amorphous indium gallium zinc oxide with an atomic ratio of In:Ga:Zn = 3:2:1, O atom (bonded to 2 In and 1 Ga at 1.86 to 2.18 Å), pristine, quenched model 5; r²SCAN with semicore states (remark: such values missed their lab check; a learned potential made the glass); C_Q(¹⁷O) 2.86 MHz
amorphous In-Ga mixed oxide with a molar In-to-Ga ratio of 2:1, O atom (bonded to 4 In at 2.08 to 2.34 Å), pristine, quenched model 5; LAK on r²SCAN geometries (remark: such values missed their lab check; a learned potential made the glass; the sign means little, as η is near 1); C_Q(¹⁷O) -1.55 MHz
amorphous indium gallium zinc oxide with an atomic ratio of In:Ga:Zn = 1:4:1, O atom (neighbours Ga at 1.83 Å (which has 4 O), Ga at 1.99 Å (5 O), Zn at 2.09 Å (4 O); 3.23 Å from the defect) at an O vacancy (charge 0; the missing O was bonded to 2 Ga and 1 Zn; nearest metals Zn at 1.3 Å, Ga at 1.5 Å, Ga at 2.9 Å, Ga at 3.2 Å and Ga at 3.3 Å); LAK on r²SCAN geometries (remark: such values missed their lab check; a learned potential made the glass); C_Q(¹⁷O) 3.59 MHz; η (EFG) 0.76